DFT results

Calculations on Y2S3 (diyttrium trisulfide) [Pnma] with HSE06+SOC yield an equilibrium electron-hole pair density of the undoped crystal at 900 K of 7.8e+15 cm^-3.
With HSE06+SOC, we obtain for SrAgScS3 [P2_1/m] an equilibrium electron-hole pair density of the undoped crystal at 900 K of 3.8e+15 cm^-3.
Calculations on rocksalt lanthanum monoarsenide with HSE06+SOC yield an equilibrium electron-hole pair density of the undoped crystal at 300 K of 3e+19 cm^-3, an equilibrium electron-hole pair density of the undoped crystal at 600 K of 4.6e+19 cm^-3 and an equilibrium electron-hole pair density of the undoped crystal at 900 K of 7e+19 cm^-3.
Calculations on HgP2 [R3m] with r2SCAN+SOC (remark: The undoped crystal's own electrons and holes change the coefficient by 10 μV/K or more up to 10¹⁸ per cm³ at 600 K and up to 10¹⁹ at 900 K, and the second set's often at heavier doping and lower temperature too. Those values, of which some even have their sign reversed, hang on the gap, and on giving electrons and holes the same relaxation time. r2SCAN usually makes a gap too narrow. HSE06 gives these bands a gap of 0.66 eV) yield an equilibrium electron-hole pair density of the undoped crystal at 600 K of 3.6e+17 cm^-3 and an equilibrium electron-hole pair density of the undoped crystal at 900 K of 5.9e+18 cm^-3.
With HSE06+SOC, we obtain for SrYAgS3 [C2/m] an equilibrium electron-hole pair density of the undoped crystal at 900 K of 9.1e+14 cm^-3.
With r2SCAN+SOC, we obtain for PtGeS [Pca2_1] (remark: The undoped crystal's own electrons and holes change the coefficient by 10 μV/K or more up to 10¹⁸ per cm³ at 900 K, and the second set's often at heavier doping and lower temperature too. Those values hang on the gap, and on giving electrons and holes the same relaxation time. r2SCAN usually makes a gap too narrow. HSE06 gives these bands a gap of 1.39 eV) an equilibrium electron-hole pair density of the undoped crystal at 600 K of 2.7e+15 cm^-3 and an equilibrium electron-hole pair density of the undoped crystal at 900 K of 2.1e+17 cm^-3.
Calculations on DyNiBi [F-43m] with HSE06 hybrid DFT yield an equilibrium electron-hole pair density of the undoped crystal at 300 K of 7.2e+16 cm^-3, an equilibrium electron-hole pair density of the undoped crystal at 600 K of 3.9e+18 cm^-3 and an equilibrium electron-hole pair density of the undoped crystal at 900 K of 1.9e+19 cm^-3.
Calculations on SrPtSi [P213] with HSE06+SOC yield an equilibrium electron-hole pair density of the undoped crystal at 300 K of 1.1e+21 cm^-3, an equilibrium electron-hole pair density of the undoped crystal at 600 K of 1.1e+21 cm^-3 and an equilibrium electron-hole pair density of the undoped crystal at 900 K of 1.1e+21 cm^-3.
With r2SCAN+SOC, we obtain for Ge3AsP2 [C2/m] (remark: The undoped crystal's own electrons and holes change the coefficient by 10 μV/K or more up to 10¹⁹ per cm³ at 900 K, and the second set's often at heavier doping and lower temperature too. Those values hang on the gap, and on giving electrons and holes the same relaxation time. r2SCAN usually makes a gap too narrow. HSE06 gives these bands a gap of 1.07 eV) an equilibrium electron-hole pair density of the undoped crystal at 600 K of 4.6e+16 cm^-3 and an equilibrium electron-hole pair density of the undoped crystal at 900 K of 1.1e+18 cm^-3.
Calculations on KAuSe2 [P4/mbm] with HSE06+SOC yield an equilibrium electron-hole pair density of the undoped crystal at 900 K of 2.2e+16 cm^-3.
Calculations on ordered Hg0.5Cd0.5Se [Cm] with HSE06+SOC yield an equilibrium electron-hole pair density of the undoped crystal at 300 K of 7.2e+13 cm^-3, an equilibrium electron-hole pair density of the undoped crystal at 600 K of 4.5e+16 cm^-3 and an equilibrium electron-hole pair density of the undoped crystal at 900 K of 5.3e+17 cm^-3.
With r2SCAN+SOC, we obtain for ordered Hg0.5Zn0.5S [Cm] (remark: The undoped crystal's own electrons and holes change the coefficient by 10 μV/K or more up to 10¹⁸ per cm³ at 900 K, and the second set's often at heavier doping and lower temperature too. Those values hang on the gap, and on giving electrons and holes the same relaxation time. r2SCAN usually makes a gap too narrow. HSE06 gives these bands a gap of 1.52 eV) an equilibrium electron-hole pair density of the undoped crystal at 600 K of 3e+15 cm^-3 and an equilibrium electron-hole pair density of the undoped crystal at 900 K of 1.2e+17 cm^-3.
Calculations on AgInTe2 (silver indium ditelluride) [P-4m2] with HSE06+SOC yield an equilibrium electron-hole pair density of the undoped crystal at 300 K of 2.4e+14 cm^-3, an equilibrium electron-hole pair density of the undoped crystal at 600 K of 7.5e+16 cm^-3 and an equilibrium electron-hole pair density of the undoped crystal at 900 K of 7.7e+17 cm^-3.
Calculations on Cu2Ga2Te3Se [C2] with HSE06+SOC yield an equilibrium electron-hole pair density of the undoped crystal at 600 K of 1.3e+14 cm^-3 and an equilibrium electron-hole pair density of the undoped crystal at 900 K of 1.7e+16 cm^-3.
Calculations on MoTe2 (molybdenum(IV) telluride) [P-6m2] with r2SCAN+SOC (remark: The undoped crystal's own electrons and holes change the coefficient by 10 μV/K or more up to 10¹⁹ per cm³ at 900 K, and the second set's often at heavier doping and lower temperature too. Those values hang on the gap, and on giving electrons and holes the same relaxation time. r2SCAN usually makes a gap too narrow. HSE06 gives these bands a gap of 1.17 eV) yield an equilibrium electron-hole pair density of the undoped crystal at 600 K of 3.2e+16 cm^-3 and an equilibrium electron-hole pair density of the undoped crystal at 900 K of 1.4e+18 cm^-3.
Calculations on YSbS3 [P21/m] with r2SCAN+SOC (remark: The undoped crystal's own electrons and holes change the coefficient by 10 μV/K or more up to 10¹⁸ per cm³ at 900 K, and the second set's often at heavier doping and lower temperature too. Those values hang on the gap, and on giving electrons and holes the same relaxation time. r2SCAN usually makes a gap too narrow. HSE06 gives these bands a gap of 1.36 eV) yield an equilibrium electron-hole pair density of the undoped crystal at 600 K of 8e+15 cm^-3 and an equilibrium electron-hole pair density of the undoped crystal at 900 K of 3.8e+17 cm^-3.
Calculations on MgMoN2 [P63/mmc] with r2SCAN+SOC (remark: The undoped crystal's own electrons and holes change the coefficient by 10 μV/K or more up to 10¹⁸ per cm³ at 900 K, and the second set's often at heavier doping and lower temperature too. Those values hang on the gap, and on giving electrons and holes the same relaxation time. r2SCAN usually makes a gap too narrow. HSE06 gives these bands a gap of 1.24 eV) yield an equilibrium electron-hole pair density of the undoped crystal at 600 K of 2.7e+16 cm^-3 and an equilibrium electron-hole pair density of the undoped crystal at 900 K of 7.2e+17 cm^-3.
With r2SCAN+SOC, we obtain for Ba4In6O13 [Iba2] (remark: The undoped crystal's own electrons and holes change the coefficient by 10 μV/K or more up to 10¹⁸ per cm³ at 900 K, and the second set's often at heavier doping and lower temperature too. Those values hang on the gap, and on giving electrons and holes the same relaxation time. r2SCAN usually makes a gap too narrow. HSE06 gives these bands a gap of 1.65 eV) an equilibrium electron-hole pair density of the undoped crystal at 600 K of 6.4e+15 cm^-3 and an equilibrium electron-hole pair density of the undoped crystal at 900 K of 1.9e+17 cm^-3.
Calculations on Ba2Mg2As3 [C2/m] with r2SCAN+SOC (remark: The undoped crystal's own electrons and holes change the coefficient by 10 μV/K or more up to 10¹⁸ per cm³ at 600 K and up to 10¹⁹ at 900 K, and the second set's often at heavier doping and lower temperature too. Those values hang on the gap, and on giving electrons and holes the same relaxation time. r2SCAN usually makes a gap too narrow. HSE06 gives these bands a gap of 0.89 eV) yield an equilibrium electron-hole pair density of the undoped crystal at 300 K of 4.3e+14 cm^-3, an equilibrium electron-hole pair density of the undoped crystal at 600 K of 3.8e+17 cm^-3 and an equilibrium electron-hole pair density of the undoped crystal at 900 K of 4.6e+18 cm^-3.
Calculations on BaB6 (barium boride) [Pm-3m] with HSE06+SOC yield an equilibrium electron-hole pair density of the undoped crystal at 300 K of 7.8e+15 cm^-3, an equilibrium electron-hole pair density of the undoped crystal at 600 K of 1.1e+18 cm^-3 and an equilibrium electron-hole pair density of the undoped crystal at 900 K of 7.7e+18 cm^-3.
With HSE06+SOC, we obtain for BaAl2Si2 [I4/mmm] an equilibrium electron-hole pair density of the undoped crystal at 300 K of 9.8e+20 cm^-3, an equilibrium electron-hole pair density of the undoped crystal at 600 K of 9.9e+20 cm^-3 and an equilibrium electron-hole pair density of the undoped crystal at 900 K of 1e+21 cm^-3.
With HSE06+SOC, we obtain for Al3AsTe3 [Cm] an equilibrium electron-hole pair density of the undoped crystal at 600 K of 1.5e+15 cm^-3 and an equilibrium electron-hole pair density of the undoped crystal at 900 K of 1.1e+17 cm^-3.
With r2SCAN+SOC, we obtain for ZnInGaO4 (IGZO) [Cmcm] an equilibrium electron-hole pair density of the undoped crystal at 900 K of 4.6e+15 cm^-3.
Calculations on AgBi2InS5 [Cmc2_1] with HSE06+SOC yield an equilibrium electron-hole pair density of the undoped crystal at 900 K of 1.4e+16 cm^-3.
Calculations on ZnPo [F-43m] with HSE06+SOC yield an equilibrium electron-hole pair density of the undoped crystal at 300 K of 6.8e+17 cm^-3, an equilibrium electron-hole pair density of the undoped crystal at 600 K of 2.4e+18 cm^-3 and an equilibrium electron-hole pair density of the undoped crystal at 900 K of 5.2e+18 cm^-3.
With r2SCAN+SOC, we obtain for rutile platinic oxide [P4_2/mnm] (remark: The undoped crystal's own electrons and holes change the coefficient by 10 μV/K or more up to 10²¹ per cm³ at 300 K, up to 10²¹ at 600 K and up to 10²¹ at 900 K, and the second set's often at heavier doping and lower temperature too. Those values, of which some even have their sign reversed, hang on the overlap, and on giving electrons and holes the same relaxation time. r2SCAN can close a real gap. HSE06 gives these bands a gap of 0.74 eV) an equilibrium electron-hole pair density of the undoped crystal at 300 K of 6e+20 cm^-3, an equilibrium electron-hole pair density of the undoped crystal at 600 K of 8.1e+20 cm^-3 and an equilibrium electron-hole pair density of the undoped crystal at 900 K of 1.2e+21 cm^-3.
Calculations on BiAsS3 [Pnma] with r2SCAN+SOC (remark: The undoped crystal's own electrons and holes change the coefficient by 10 μV/K or more up to 10¹⁹ per cm³ at 900 K, and the second set's often at heavier doping and lower temperature too. Those values hang on the gap, and on giving electrons and holes the same relaxation time. r2SCAN usually makes a gap too narrow. HSE06 gives these bands a gap of 1.29 eV) yield an equilibrium electron-hole pair density of the undoped crystal at 600 K of 1.7e+16 cm^-3 and an equilibrium electron-hole pair density of the undoped crystal at 900 K of 7.5e+17 cm^-3.
With HSE06+SOC, we obtain for Sr4BiNTe [I4mm] an equilibrium electron-hole pair density of the undoped crystal at 600 K of 2.3e+15 cm^-3 and an equilibrium electron-hole pair density of the undoped crystal at 900 K of 9.9e+16 cm^-3.
Calculations on Nd4O4Se3 [Amm2] with r2SCAN+SOC yield an equilibrium electron-hole pair density of the undoped crystal at 900 K of 3.6e+15 cm^-3.
Calculations on ordered Sr1.25Ca0.75Si [Pm] with r2SCAN+SOC (remark: The undoped crystal's own electrons and holes change the coefficient by 10 μV/K or more up to 10¹⁸ per cm³ at 600 K and up to 10¹⁹ at 900 K, and the second set's often at heavier doping and lower temperature too. Those values, of which some even have their sign reversed, hang on the gap, and on giving electrons and holes the same relaxation time. r2SCAN usually makes a gap too narrow. HSE06 gives these bands a gap of 0.84 eV) yield an equilibrium electron-hole pair density of the undoped crystal at 600 K of 1.1e+17 cm^-3 and an equilibrium electron-hole pair density of the undoped crystal at 900 K of 2.2e+18 cm^-3.
With r2SCAN+SOC, we obtain for KSe3 [C2] (remark: The undoped crystal's own electrons and holes change the coefficient by 10 μV/K or more up to 10¹⁸ per cm³ at 600 K and up to 10¹⁹ at 900 K, and the second set's often at heavier doping and lower temperature too. Those values, of which some even have their sign reversed, hang on the gap, and on giving electrons and holes the same relaxation time. r2SCAN usually makes a gap too narrow. HSE06 gives these bands a gap of 1.12 eV) an equilibrium electron-hole pair density of the undoped crystal at 300 K of 9.1e+13 cm^-3, an equilibrium electron-hole pair density of the undoped crystal at 600 K of 1.7e+17 cm^-3 and an equilibrium electron-hole pair density of the undoped crystal at 900 K of 3e+18 cm^-3.
With HSE06+SOC, we obtain for CuScSb2S5 [Cmc21] an equilibrium electron-hole pair density of the undoped crystal at 900 K of 6.3e+15 cm^-3.